Calculated properties

domeykite (tricopper arsenide), (211) facet by PBEsol → surface formation energy 1.12 J m-2
Y5Ru2 (C2/c), (100) surface by r2SCAN → surface formation energy 1.10 J m-2
Y2HfN3 (P-3m1), (10-13) surface by r2SCAN → surface formation energy 1.62 J m-2
PtBrCl(11$\bar{2}$3) (R$\bar{3}$m) by r²SCAN+rVV10 → surface formation energy 0.16 J m-2